DFT results

Li₂O₆PbW (P4/m); HSE; calculated band gap Eg 1.5 eV
CaMn3Ge4O12 (Im-3); PBE+U; total magnetic moment per atom 0.2 Bohr magnetons per atom